According to a photodiode's simulation (drift-diffusion, with HSE06's gap and AMSET on r²SCAN's bands), LiBe2InTe4 [I-42m] (wavelength: 470, thickness: 400, diameter: 20, bias: 0.8, gap: HSE06, bands: semilocal) has a photodiode 3 dB bandwidth of 33.08 GHz, a QE at 470 nm of 99 %, an efficiency-bandwidth product of 32.68 GHz and a photodiode saturation current density of 4556.9 A/cm².

At the a photodiode's simulation (drift-diffusion, with HSE06's gap and AMSET on r²SCAN's bands) level, distorted perovskite SrHfS3 (wavelength: 355, thickness: 2000, diameter: 80, bias: 5, gap: HSE06, bands: semilocal) shows a photodiode 3 dB bandwidth of 1.85 GHz, a QE at 355 nm of 100 %, an efficiency-bandwidth product of 1.85 GHz and a photodiode saturation current density of 344.9 A/cm².

According to a photodiode's simulation (drift-diffusion, with HSE06's gap and AMSET on r²SCAN's bands), KLiZn2As2 [P-3m1] (wavelength: 630, thickness: 600, diameter: 10, bias: 0.5, gap: HSE06, bands: semilocal) has a photodiode 3 dB bandwidth of 38.20 GHz, a QE at 630 nm of 100 %, an efficiency-bandwidth product of 38.09 GHz and a photodiode saturation current density of 4236.6 A/cm².

According to a photodiode's simulation (drift-diffusion, with HSE06's gap and AMSET on r²SCAN's bands), MgCd(CN2)2 [R-3m] (wavelength: 248, thickness: 2000, diameter: 50, bias: 3, gap: HSE06, bands: semilocal) has a photodiode 3 dB bandwidth of 0.71 GHz, a QE at 248 nm of 54 %, an efficiency-bandwidth product of 0.38 GHz and a photodiode saturation current density of 178.8 A/cm².

According to a photodiode's simulation (drift-diffusion, with HSE06's gap and AMSET on r²SCAN's bands), AgBO2 [Cc] has a photodiode 3 dB bandwidth of 0.57 GHz, an efficiency-bandwidth product of 0.36 GHz, a photodiode saturation current density of 87.4 A/cm² and a QE at 355 nm of 63 %.

According to a photodiode's simulation (drift-diffusion, with HSE06's gap and carriers and r²SCAN's spectrum), HgGaAlGeAs4 [Pc] has a photodiode 3 dB bandwidth of 59.26 GHz, an efficiency-bandwidth product of 47.54 GHz, a photodiode saturation current density of 21336.2 A/cm² and a QE at 940 nm of 80 %.

According to a photodiode's simulation (drift-diffusion, with HSE06's gap and AMSET on r²SCAN's bands), CdSn2O5 [Cmcm] (wavelength: 355, thickness: 2000, diameter: 50, bias: 3, gap: HSE06, bands: semilocal) has a photodiode 3 dB bandwidth of 7.83 GHz, a QE at 355 nm of 100 %, an efficiency-bandwidth product of 7.83 GHz and a photodiode saturation current density of 468.1 A/cm².

According to a photodiode's simulation (drift-diffusion, with HSE06's gap and AMSET on r²SCAN's bands), K2Sn2O3 [Pmmn] has a photodiode 3 dB bandwidth of 25.32 GHz, an efficiency-bandwidth product of 23.80 GHz, a photodiode saturation current density of 4127.9 A/cm² and a QE at 580 nm of 94 %.

At the a photodiode's simulation (drift-diffusion, with HSE06's gap and carriers and r²SCAN's spectrum) level, YN [F-43m] (wavelength: 266, thickness: 1000, diameter: 30, bias: 2, gap: HSE06, bands: hse06) shows a photodiode 3 dB bandwidth of 30.27 GHz, a QE at 266 nm of 100 %, an efficiency-bandwidth product of 30.27 GHz and a photodiode saturation current density of 3519.1 A/cm².

According to a photodiode's simulation (drift-diffusion, with HSE06's gap and AMSET on r²SCAN's bands), GaAlN2 [Pmc21] (wavelength: 193, thickness: 2000, diameter: 80, bias: 5, gap: HSE06, bands: semilocal) has a photodiode 3 dB bandwidth of 14.08 GHz, a QE at 193 nm of 100 %, an efficiency-bandwidth product of 14.08 GHz and a photodiode saturation current density of 1514.2 A/cm².

According to a photodiode's simulation (drift-diffusion from r²SCAN and HSE06, with an input set by hand), ThSb2O7 [Imma] (wavelength: 248, thickness: 2000, diameter: 80, bias: 5, gap: HSE06, bands: semilocal, electron mobility: 65, hole mobility: 2.8) (remark: with an input set by hand) has a photodiode 3 dB bandwidth of 4.10 GHz, a QE at 248 nm of 100 %, an efficiency-bandwidth product of 4.10 GHz and a photodiode saturation current density of 472.4 A/cm².

According to a photodiode's simulation (drift-diffusion, with HSE06's gap and AMSET on r²SCAN's bands), Ba8SrO9 [I4/mmm] (wavelength: 248, thickness: 2000, diameter: 80, bias: 5, gap: HSE06, bands: semilocal) has a photodiode 3 dB bandwidth of 1.63 GHz, a QE at 248 nm of 100 %, an efficiency-bandwidth product of 1.63 GHz and a photodiode saturation current density of 558.6 A/cm².

According to a photodiode's simulation (drift-diffusion, with HSE06's gap and AMSET on r²SCAN's bands), Ba6Y2Al4O15 [P2/c] has a photodiode 3 dB bandwidth of 1.57 GHz, an efficiency-bandwidth product of 1.57 GHz, a photodiode saturation current density of 237.9 A/cm² and a QE at 193 nm of 100 %.

At the a photodiode's simulation (drift-diffusion, with HSE06's gap and AMSET on r²SCAN's bands) level, Hg3HfTe2Br6 [P-3m1] (wavelength: 355, thickness: 2000, diameter: 50, bias: 3, gap: HSE06, bands: semilocal) shows a photodiode 3 dB bandwidth of 0.31 GHz, a QE at 355 nm of 83 %, an efficiency-bandwidth product of 0.26 GHz and a photodiode saturation current density of 83.9 A/cm².

According to a photodiode's simulation (drift-diffusion, with HSE06's gap and AMSET on r²SCAN's bands), AlSiCN [Pmn21] (wavelength: 248, thickness: 2000, diameter: 50, bias: 3, gap: HSE06, bands: semilocal) has a photodiode 3 dB bandwidth of 19.13 GHz, a QE at 248 nm of 63 %, an efficiency-bandwidth product of 12.07 GHz and a photodiode saturation current density of 2218.1 A/cm².

At the a photodiode's simulation (drift-diffusion, with HSE06's gap and AMSET on r²SCAN's bands) level, MgIn2O4 [Imma] shows a photodiode 3 dB bandwidth of 19.46 GHz, an efficiency-bandwidth product of 19.46 GHz, a photodiode saturation current density of 1878.8 A/cm² and a QE at 266 nm of 100 %.

At the a photodiode's simulation (drift-diffusion, with HSE06's gap and carriers and r²SCAN+rVV10's spectrum) level, RhIrSe3 [R3c] (wavelength: 980, thickness: 1500, diameter: 20, bias: 2, gap: HSE06, bands: hse06) shows a photodiode 3 dB bandwidth of 18.99 GHz, a QE at 980 nm of 100 %, an efficiency-bandwidth product of 18.99 GHz and a photodiode saturation current density of 1944.8 A/cm².

At the a photodiode's simulation (drift-diffusion, with HSE06's gap and AMSET on r²SCAN's bands) level, LaSbO4 [P21/c] (wavelength: 213, thickness: 1200, diameter: 40, bias: 3, gap: HSE06, bands: semilocal) shows a photodiode 3 dB bandwidth of 5.45 GHz, a QE at 213 nm of 100 %, an efficiency-bandwidth product of 5.45 GHz and a photodiode saturation current density of 895.6 A/cm².

At the a photodiode's simulation (drift-diffusion from r²SCAN+rVV10 and HSE06, with an input set by hand) level, In3As2P [Cmc21] (wavelength: 850, thickness: 1500, diameter: 30, bias: 3, gap: HSE06, bands: hse06, hole mobility: 200) (remark: with an input set by hand) shows a photodiode 3 dB bandwidth of 35.93 GHz, a QE at 850 nm of 100 %, an efficiency-bandwidth product of 35.82 GHz and a photodiode saturation current density of 4357.1 A/cm².

According to a photodiode's simulation (drift-diffusion, with G0W0's gap and AMSET on r²SCAN's bands), spinel CdAl2O4 (wavelength: 213, thickness: 1000, diameter: 30, bias: 2, gap: G0W0, bands: semilocal) has a photodiode 3 dB bandwidth of 30.70 GHz, a QE at 213 nm of 100 %, an efficiency-bandwidth product of 30.69 GHz and a photodiode saturation current density of 4740.5 A/cm².

At the a photodiode's simulation (drift-diffusion, with HSE06's gap and carriers and r²SCAN's spectrum) level, Ba6Mg12Bi11Sb [P31m] (wavelength: 980, thickness: 1000, diameter: 20, bias: 1, gap: HSE06, bands: hse06) shows a photodiode 3 dB bandwidth of 9.03 GHz, a QE at 980 nm of 96 %, an efficiency-bandwidth product of 8.69 GHz and a photodiode saturation current density of 712.0 A/cm².

At the a photodiode's simulation (drift-diffusion, with HSE06's gap and AMSET on r²SCAN's bands) level, GaAl2N3 [Pnnm] (wavelength: 193, thickness: 2000, diameter: 80, bias: 5, gap: HSE06, bands: semilocal) shows a photodiode 3 dB bandwidth of 14.40 GHz, a QE at 193 nm of 100 %, an efficiency-bandwidth product of 14.40 GHz and a photodiode saturation current density of 1583.9 A/cm².

According to a photodiode's simulation (drift-diffusion, with HSE06's gap and AMSET on r²SCAN's bands), SiS2 [I41/a] (wavelength: 248, thickness: 2000, diameter: 50, bias: 3, gap: HSE06, bands: semilocal) has a photodiode 3 dB bandwidth of 2.66 GHz, a QE at 248 nm of 100 %, an efficiency-bandwidth product of 2.66 GHz and a photodiode saturation current density of 111.4 A/cm².

According to a photodiode's simulation (drift-diffusion, with G0W0's gap and AMSET on r²SCAN's bands), SrNdGaGeO6 [P-1] (wavelength: 248, thickness: 2000, diameter: 50, bias: 3, gap: G0W0, bands: semilocal) has a photodiode 3 dB bandwidth of 1.14 GHz, a QE at 248 nm of 13 %, an efficiency-bandwidth product of 0.15 GHz and a photodiode saturation current density of 477.5 A/cm².